DFT results

[r2SCAN+rVV10] single Nb adatom on suspended monolayer 1H (trigonal prismatic) MoS₂ with one Mo site occupied by Re, as adsorbed: Bader charge of Nb = 1.20 e, Hirshfeld moment of Nb = 2.13 μB, net spin moment = 4 μB, shortest Nb-S distance = 2.28 Å, shortest Nb-Re distance = 2.89 Å
[r2SCAN meta-GGA] interstitially incorporated Nb in amorphous Ru₈₀P₂₀, geometry-optimized from the largest cavities, site average (remark: a learned potential made the glass): Bader charge of Nb (at the easiest hop's saddle) = 1.34 e, Bader volume of Nb (at the easiest hop's saddle) = 12.6 Å³, magnetic moment of Nb (at the easiest hop's saddle) = 0 μB, distance from Nb to its nearest atom (at the easiest hop's saddle) = 2.51 Å